| crystal | system | functional | remark | result |
|---|---|---|---|---|
| amorphous SiO2 with 4.1 OH per nm² | reaction O-H* + SiH3Me → O-SiH2Me* + H2 (first ligand exchange), 1.45 nm² cell | rev-vdW-DF2//r2SCAN+rVV10 | r2SCAN+rVV10 missed its lab check on barriers; one patch of a glass that a learned potential made | forward barrier from the adsorbed state 1.48 eV; ΔE_TS (vs. separated reactants) 0.98 eV; ΔE‡_rev (adsorbed products → TS) 2.12 eV; overall barrier for reaction and desorption, taken as the largest uphill energy difference from any earlier to any later state 1.48 eV |
| bare Cu(100) | reaction MoO2Cl2 → MoO2Cl* + Cl* (dissociative adsorption), 1.01 nm² cell | r2SCAN+rVV10 | this method missed its lab check on barriers | E_a (relative to the adsorbed state) 0.12 eV; energy of the transition state above the separated reactants -1.98 eV; activation energy of the reverse reaction 0.20 eV |